First-principles data

H/Ge(111) at a coverage of one H on every top-layer Ge atom, etch step (*Ge)SiH2F + HCl(g) → *GeH + SiH2ClF(g) (HCl breaking the last Si-Ge back bond), 1.25 nm² slab model / RPBE//r2SCAN+rVV10 (remark: r2SCAN+rVV10 missed its lab check on barriers) / activation barrier (from the adsorbed state) 1.35 eV / transition-state energy (relative to the separated reactants) 1.39 eV / reverse barrier (from the adsorbed products) 2.08 eV / overall barrier (largest rise from any state to a later one, desorption included) 1.39 eV
α-cristobalite SiO2(101) with single silanols (one OH per surface Si) at 4.9 per nm², reaction O-H* + Fe(iPr-amd)2 → O-Fe(iPr-amd)* + HiPr-amd (first ligand exchange; iPr-amd = N,N'-diisopropylacetamidinato), lateral cell area of 1.63 nm² / rev-vdW-DF2//r2SCAN+rVV10 (remark: r2SCAN+rVV10 missed its lab check on barriers) / activation barrier (from the adsorbed state) 0.20 eV / transition-state energy (relative to the separated reactants) -0.85 eV / reverse barrier (from the adsorbed products) 0.94 eV / overall barrier (largest rise from any state to a later one, desorption included) 1.45 eV